First-principles data

## low-density amorphous InGaZnO$_{4}$ (4.75 g/cm³), O atom (bonded to 1 In and 2 Ga at 1.81 to 2.26 Å), quenched structure 1, no defects
LAK on r2SCAN geometries results
remark: such values missed their lab check; a learned potential made the glass
¹⁷O quadrupolar coupling constant C_Q: 5.08 MHz